Simulation summary

1. Sr5Ge2Sb (Fmmm, no. 69), neutral point defect Ge_Sb, 32-atom supercell, elemental reference states: DFT-PBEsol ΔEf 1.3 eV
2. Ca2Cu3AlGe4 (P-4m2), neutral N interstitial, 30-atom cell, from the pure elements: DFT-HSE06 (remark: doubtful: it includes the strain energy of another functional's geometry) ΔEf 1.5 eV
3. ordered Sr4.5Ca0.5Si3 (C2/m, no. 12), neutral point defect Si_i, 32-atom supercell, elemental reference states: DFT-r2SCAN (remark: doubtful: it includes the strain energy of another functional's geometry) ΔEf 1.0 eV
4. V5P3N (P63/mcm), neutral O interstitial, 36-atom cell, from the pure elements: r2SCAN+rVV10 ΔEf 2.2 eV
5. Nb5S2 (P-1, no. 2), neutral point defect Vac_Nb (13-fold site), in the niobium-rich limit, using a cell of 28 atoms: PET-MAD-S 1.6 (machine-learned potential) ΔEf 1.6 eV
6. Y5Bi4Se (I4/m), neutral Y vacancy (next to 4 Bi and 2 Se), 30-atom cell, from the pure elements: DFT-HSE06 (remark: doubtful: it includes the strain energy of another functional's geometry) ΔEf 2.4 eV
7. La3PdSn3Ge2 (P31m, no. 157), neutral point defect Vac_Sn, 27-atom supercell, elemental reference states: optB88-vdW (remark: doubtful: it includes the strain energy of another functional's geometry) ΔEf 0.6 eV
8. Sc6RuP2 (P31m), neutral Ru-on-P antisite, 27-atom cell, from the pure elements: DFT-PBEsol ΔEf 2.5 eV
9. ordered PdIn0.75Al0.25 (R3, no. 146), neutral point defect Vac_Al, 32-atom supercell, elemental reference states: vdW-DF-cx (remark: doubtful: it includes the strain energy of another functional's geometry) ΔEf 2.9 eV
10. LaRhAl4Si2 (P4/mmm, no. 123), neutral point defect C_i, 32-atom supercell, elemental reference states: optB88-vdW (remark: doubtful: it includes the strain energy of another functional's geometry) ΔEf 2.0 eV
11. MgHfPd2 (P63/mmc, no. 194), neutral point defect Hf_Mg, 32-atom supercell, elemental reference states: DFT-HSE06 (remark: doubtful: it includes the strain energy of another functional's geometry) ΔEf 0.5 eV
12. Ti3TaWC5 (R3m), neutral Ti vacancy (site 2 of 3), 40-atom cell, from the pure elements: r2SCAN+rVV10+SOC (remark: doubtful: it includes the strain energy of another functional's geometry) ΔEf 7.7 eV
13. Hf2Ta2C3N (Pmmm, no. 47), neutral point defect Vac_Hf (next to 6 C), 32-atom supercell, elemental reference states: DFT-HSE06 (remark: doubtful: it includes the strain energy of another functional's geometry) ΔEf 6.2 eV
14. AlB2P2As (P21, no. 4), neutral point defect As_P (next to 4 B), 48-atom supercell, elemental reference states: BEEF-vdW (remark: doubtful: it includes the strain energy of another functional's geometry) ΔEf 0.5 eV
15. Li2MgGeS4 (I-4, no. 82), neutral point defect Vac_S, 32-atom supercell, elemental reference states: MACE-MPA-0 (machine-learned potential) ΔEf 2.4 eV
16. Sc3Cu2Al7 (C2/m, no. 12), neutral point defect Vac_Al (6-fold site), 36-atom supercell, elemental reference states: MACE-MPA-0 (machine-learned potential) ΔEf 1.6 eV
17. Ta2NbWS8 (P3m1, no. 156), neutral point defect Vac_W, 48-atom supercell, elemental reference states: BEEF-vdW (remark: doubtful: it includes the strain energy of another functional's geometry) ΔEf 5.7 eV
18. Ta3Pd (Pm-3n, no. 223), neutral point defect Vac_Ta, in the palladium-rich limit, using a cell of 32 atoms: r2SCAN+SOC ΔEf 2.3 eV
19. MgMn2P2O8F2 (P1, no. 1), neutral point defect Vac_F (next to 2 Mn), 30-atom supercell, elemental reference states: DFT (LDA) (remark: doubtful: it includes the strain energy of another functional's geometry) ΔEf 3.9 eV
20. Ba5Bi2O2 (P4/mmm, no. 123), neutral point defect Vac_Bi (12-fold site), 36-atom supercell, elemental reference states: DFT-r2SCAN ΔEf 3.8 eV
21. PtNi6AgAl8 (Cmmm, no. 65), neutral point defect Ag_Ni (site 3 of 3), 32-atom supercell, elemental reference states: DFT-PBEsol ΔEf 1.5 eV
22. Nb2PtNi (I4/mmm, no. 139), neutral point defect Vac_Nb, 36-atom supercell, elemental reference states: DFT-r2SCAN ΔEf 2.1 eV
23. BaH4O3 (Pmc21, no. 26), neutral point defect O_i, 32-atom supercell, elemental reference states: vdW-DF (remark: doubtful: it includes the strain energy of another functional's geometry) ΔEf 0.9 eV
24. Sr2Rh4InAs3 (P-4m2, no. 115), neutral point defect Vac_Rh (site 2 of 3), 30-atom supercell, elemental reference states: DFT-r2SCAN ΔEf 1.2 eV